Simulation summary

Compound & System & Functional & Remark & Share of the named motion in the band [%] \\
\hline
OH-terminated α-cristobalite SiO2(101) with 4.9 single Si-OH groups per nm² & band of the bend of OH bonded to Si (mixed with the Si-O stretch of O bonded to Hf and Si; the higher in wavenumber of 2 such; one mode per cell) at the reacting site before the step O-Hf(C5H5)(OH)2* + H2O → O-Hf(OH)3* + CpH (earlier: HfCp(NMe2)3 binds at O-H and loses NMe2 as HNMe2, then H2O replaces the grafted group's NMe2 with OH, releasing HNMe2 (twice)), cell area 1.6 nm² & r2SCAN+rVV10 & - & 55 \\
β-Si3N4(0001) (NH2: 6.0 nm⁻², NH: 6.0 nm⁻²) & band of the scissor of NH2 bonded to Hf (mixed with the scissor of NH2 bonded to Hf and Si; 2 modes per cell) at the reacting site after the step N-HfCl2(NH2)* + NH3 → N-HfCl(NH2)2* + HCl (earlier: HfCl4 binds at N-H and loses Cl as HCl, then NH3 replaces the grafted group's Cl with NH2, releasing HCl), cell area 1.5 nm² & r2SCAN+rVV10 & the product may have lower forms & 70 \\
Si(110) surface with all other sites capped by H & band of the antisymmetric deformation of SiH3 bonded to Ge (mixed with the antisymmetric deformation of SiH3 bonded to Si; 2 modes per cell) at the reacting site after the step Si2H6(g) → SiH3* + SiH3* (at two bonded surface atoms (bare Si and bare Ge)), cell area 1.3 nm² & r2SCAN+rVV10 & the product may have lower forms & 54 \\
Ru(0001) with a (2×2) O adlayer at quarter-monolayer coverage in hcp hollows & band of the skeletal bend at C bonded to three C, Pt and Ru (mixed with the rock of CH2 bonded to C and Ru; Pt-C stretch of CH3 bonded to Pt; the 2nd highest in wavenumber of 4 such; one mode per cell) at the reacting site after the step Pt(MeCp)Me3 → C9H15Pt* + H* (Pt(MeCp)Me3 dissociates at a C-H bond of the ring's methyl), cell area 1.0 nm² & r2SCAN+rVV10 & the product may have lower forms & 31 \\
a-HfO2 terminated by OH at an areal density of 6.7 nm⁻² & band of the Hf-O stretch of OH bonded to two Hf (one mode per cell) at the reacting site before the step O-H* + O-HfCl3* → (O)2HfCl2* + HCl (earlier: HfCl4 binds at O-H and loses Cl as HCl), cell area 1.2 nm² & r2SCAN+rVV10 & one small patch, and a learned potential made the glass; less sure, as it couples to atoms that were held & 72 \\
bare Mo(110) & band of the bend of CH bonded to two C and Mo (mixed with the bend of CH bonded to two C and two Mo; the 2nd highest in wavenumber of 6 such; one mode per cell) at the reacting site after the step aniline → NHPh* + H* (aniline dissociates at a bond to H), 1.1 nm² cell & r2SCAN+rVV10 & the product may have lower forms & 47 \\
clean MgO(100) & band of the rock of CH3 bonded to Mg and Si (mixed with the rock of CH3 bonded to Si; the higher in wavenumber of 2 such; one mode per cell) at the reacting site after the step SiMe3(NMe2) → SiMe3* + NMe2*, cell area 1.4 nm² & r2SCAN+rVV10 & the product may have lower forms & 48 \\
bare Ir(111) & band of the umbrella of CH3 bonded to N (mixed with the antisymmetric deformation of CH3 bonded to Si; 2 modes per cell) at the reacting site after the step SiMe3* → SiMe2* + Me* (earlier: SiMe3(NMe2) dissociates at its bond to NMe2), 1.0 nm² cell & r2SCAN+rVV10 & the product may have lower forms & 58 \\
a-InGaZnO4 terminated by OH at an areal density of 6.9 nm⁻² & band of the In-O stretch of OH bonded to Ga and In (mixed with the Ga-O stretch of OH bonded to Ga and In; one mode per cell) at the reacting site before the step O-H* + O-AlMe2* → (O)2AlMe* + CH4 (earlier: AlMe3 monomer binds at O-H and loses Me as CH4), cell area 1.2 nm² & r2SCAN+rVV10 & one small patch, and a learned potential made the glass; noisy force constants; less sure, as it couples to atoms that were held & 56 \\
hydroxylated α-Al2O3(0001) (15.3 bridging OH/nm²) & band of the skeletal bend at C bonded to O and Ru (mixed with the skeletal bend at Ru bonded to six C and O; the higher in wavenumber of 2 such; one mode per cell) at the reacting site after the step Ru(chd)(CO)3 → Ru(chd)(CO)2* + CO (chd = 1,3-cyclohexadiene), cell area 1.4 nm² & r2SCAN+rVV10 & the product may have lower forms; less sure, as it couples to atoms that were held & 31 \\
clean Ge(001)-2×1 & band of the rock of BH2 bonded to two Ge (mixed with the bend of GeH bonded to B and two Ge; one mode per cell) at the reacting site after the step BH3(g) → BH2* + H* (at the two atoms of one dimer (bare Ge and bare Ge)), 2.6 nm² cell & r2SCAN+rVV10 & other bonds also changed, which the equation doesn't show; the product may have lower forms & 77 \\
bare W(110) surface & band of the skeletal bend at W bonded to S and 10 W (mixed with the skeletal bend at S bonded to C and three W; W-S stretch of S bonded to C and three W; one mode per cell) at the reacting site after the step EtSH → SEt* + H* (EtSH dissociates at a bond to H), cell area 1.1 nm² & r2SCAN+rVV10 & the product may have lower forms & 27 \\
NH2/H-terminated AlN(10-10) (one NH2 on each surface Al, one H on each surface N) & band of the rock of NH2 bonded to Al and Hf (mixed with the antisymmetric Al-N stretch of NH bonded to three Al; one mode per cell) at the reacting site after the step N-H* + N-Hf(NH2)3* → (N)2Hf(NH2)2* + NH3 (earlier: HfCl4 binds at N-H and loses Cl as HCl, then NH3 replaces the grafted group's Cl with NH2, releasing HCl (three times)), cell area 0.9 nm² & r2SCAN+rVV10 & the product may have lower forms & 29 \\